Simulation summary

Crystal  System  Functional  Remark  Result
AlMe3 adsorbed on Si0.5Ge0.5(100)-(2×1), with one Cl on each dimer atom  coverage 0.82 per nm², intact  r2SCAN+rVV10  not checked against measurements; one random arrangement of the alloy; at best metastable, as a reacted form is lower in r2SCAN+rVV10  ΔE_ads relative to ½ Al2(CH3)6(g) 0.13 eV
single H2O molecule on a suspended graphene membrane with a nanopore left by one missing six-membered ring and 6 nitrogen atoms replacing the rim carbons  -  r2SCAN+rVV10  r2SCAN+rVV10 missed its lab check on the few such cases measured  physisorption binding energy Eb (negative for a bound state) -0.600 eV; permeation barrier from the physisorbed state 0.45 eV